First-principles data

Fe2Co2Pd in I4mm | rSCAN | net magnetization 1.92 μB/atom
RbAgO in P4/nmm, no. 129 | MACE-MPA-0 (machine-learned potential) (remark: without LO-TO splitting) | ω<sub>max</sub>(Γ) 543 cm^-1
ordered Si<sub>0.5</sub>Ge<sub>2.5</sub>N<sub>4</sub> in Pm, no. 6, +0.8% biaxial strain in the (001) plane | HSE06@PBE | calculated lowest direct bandgap 3.949 eV
w-BN in P6<sub>3</sub>mc, no. 186 | rev-vdW-DF2 | bulk elastic modulus 378 GPa; vs expt.: bulk modulus 400 GPa (wurtzite, 300 K)